Calculations on an O atom (bonded to 2 In, 1 Ga and 1 Zn; 2.74 Å from the defect) at an O vacancy (charge 0; the missing O was bonded to 1 In, 1 Ga and 1 Zn; nearest metals Ga at 1.5 Å, Zn at 1.7 Å, In at 2.3 Å, Zn at 3.0 Å and Zn at 3.2 Å) in amorphous InGaZnO4 of low density (5.24 g/cm³) with DFT-r2SCAN (remark: such values missed their lab check; a learned potential made the glass; the structure isn't a minimum in HSE06) yield a NQCC C_Q for ¹⁷O of 4.02 MHz and a quadrupole asymmetry parameter η of 0.47.